Q: What does r2SCAN give for a (110)-oriented Ti3Zn2O surface [P4132, no. 213]?
A: The surface energy γ is 2.05 J m⁻².

Q: What does r2SCAN give for the (102) surface of Ba5Sb2O2 [P4/mmm] (remark: may be polar)?
A: The surface energy γ is 0.57 J m⁻².

Task: estimate the r2SCAN result for a (010)-oriented Ag7CuGa8Se8S8 surface [P1, no. 1].
Answer: surface energy γ 0.40 J m⁻²

Q: What does r2SCAN+rVV10 give for a (102)-oriented CuAuInGaTe4 surface [I-4, no. 82]?
A: The surface energy γ is 0.44 J m⁻².

Task: estimate the r2SCAN+rVV10 result for a (100)-oriented Zr3Ge2 surface [P4/mbm, no. 127].
Answer: surface energy γ 2.16 J m⁻²

Task: estimate the r2SCAN result for a (100)-oriented GeSiO4 surface [Cmmm, no. 65].
Answer: surface energy γ 1.38 J m⁻²

Task: estimate the r2SCAN+rVV10 result for a (001)-oriented SnGeSe2 surface [Pmc21, no. 26].
Answer: surface energy γ 0.29 J m⁻²

Task: estimate the r2SCAN+rVV10 result for the (001) surface of K4BaI6 [Cmcm].
Answer: surface energy γ 0.25 J m⁻²

Q: What does r2SCAN+U+rVV10 give for a (113)-oriented CuMg9O10 surface [C2/m, no. 12]?
A: The surface energy γ is 1.17 J m⁻².

Task: estimate the r2SCAN result for a (210)-oriented Be2Sn2As3P surface [C2, no. 5].
Answer: surface energy γ 0.91 J m⁻²

Q: What does r2SCAN give for a (100)-oriented Cr7Se8 surface [C2/m, no. 12]?
A: The surface energy γ is 0.56 J m⁻².

Task: estimate the r2SCAN+rVV10 result for a (213)-oriented CaNd2Te4 surface [I-42d, no. 122] (remark: perhaps lowered by a distortion).
Answer: surface energy γ 0.64 J m⁻²

Task: estimate the r2SCAN+rVV10 result for a (310)-oriented Ag2Te2S surface [C2/m, no. 12].
Answer: surface energy γ 0.33 J m⁻²

Q: What does r2SCAN+rVV10 give for a (11-1)-oriented Ag4CdGe2S7 surface [Cc, no. 9]?
A: The surface energy γ is 0.43 J m⁻².

Q: What does r2SCAN give for a (110)-oriented Sr2RuNbO6 surface [P21/c, no. 14] (remark: perhaps lowered by a distortion)?
A: The surface energy γ is 1.40 J m⁻².

Task: estimate the r2SCAN result for a (3-1-21)-oriented Pd15P2 surface [R-3, no. 148].
Answer: surface energy γ 1.49 J m⁻²

Task: estimate the r2SCAN result for a (102)-oriented Ca2Ni3Ge2 surface [Pmma, no. 51] (non-spin-polarized) (remark: perhaps lowered by a distortion).
Answer: surface energy γ 1.23 J m⁻²

Task: estimate the r2SCAN result for a (112)-oriented HfZrN surface [Pmn21, no. 31].
Answer: surface energy γ 2.32 J m⁻²

Q: What does r2SCAN+rVV10 give for the (102) surface of AgCu2AsTe4 [I-42m]?
A: The surface energy γ is 0.41 J m⁻².

Q: What does r2SCAN give for a (100)-oriented Sc4Ir7Ge6 surface [Im-3m, no. 229]?
A: The surface energy γ is 2.10 J m⁻².

Q: What does r2SCAN+rVV10 give for a (221)-oriented Pd4Cu3Sb surface [Pmma, no. 51]?
A: The surface energy γ is 1.64 J m⁻².

Q: What does r2SCAN give for a (111)-oriented V10Ge3Si3 surface [Fmm2, no. 42]?
A: The surface energy γ is 1.98 J m⁻².

Q: What does r2SCAN give for a (10-10)-oriented TiFe6Ge6 surface [P6/mmm, no. 191]?
A: The surface energy γ is 1.48 J m⁻².

Task: estimate the PBEsol result for the (221) surface plane of ReSi (rhenium monosilicide) [P213, no. 198].
Answer: surface energy γ 2.76 J m⁻²